DFT results

With CCSD(T)//ωB97X-D3(BJ), we obtain for the gas-phase dissociative electron attachment e⁻ + Ni(CNMe) → Ni + CNMe⁻ (as loosely held pieces) (CNMe: methyl isocyanide) (remark: not checked against measurements; some of this molecule's thresholds have a large triples correction) a thermodynamic energy threshold E_thr at 0 K of 2.16 eV.